{"formula": "cubic Y2O3", "sg": "Ia-3", "case": "missing O atom complexed with substitutional Hf on the Y site (v_O–Hf_Y), charge -1, on the Y site with 6 O at 2.25 to 2.33 Å, atom: Y with 5 O at 2.26 to 2.33 Å, 2.3 Å from the defect", "xc": "HSE06 ΔSCF on r2SCAN geometries", "remark": "such values missed their lab check, which had only other elements; less sure, as charge may have moved towards the hole", "core-level Y 3d binding-energy shift (relative to the same site in the perfect crystal) [eV]": -1.00, "core-level Y 3d binding-energy shift (relative to the mean over Y's sites in the perfect crystal) [eV]": -0.92}
{"formula": "HfSiO4", "sg": "I41/amd", "case": "B on Si's site next to Y on Hf's site, charge 0, atom: Y with 8 O at 2.18 to 2.64 Å, part of the defect", "xc": "r2SCAN ΔSCF", "remark": "such values missed their lab check, which had only other elements", "core-level Y 3d binding-energy shift (relative to Y on Hf's site at charge -1) [eV]": 0.79, "initial-state part of the Y 3d shift (relative to Y on Hf's site at charge -1) [eV]": 0.85, "final-state (screening) part of the Y 3d shift (relative to Y on Hf's site at charge -1) [eV]": -0.06}